When the N2H4* → 2 NH2* step on Mo(321) bearing an adlayer of 2.7 CH2CHCH2/nm² (supercell area of 1.11 nm²) is calculated with optB88-vdW//rev-vdW-DF2 (remark: the same calculation in rev-vdW-DF2 missed its lab check on clean surfaces' barriers), the reverse barrier referenced to the products adsorbed separately is 3.38 eV and the transition-state energy relative to that on the clean surface, both referenced to the gas phase is 0.50 eV.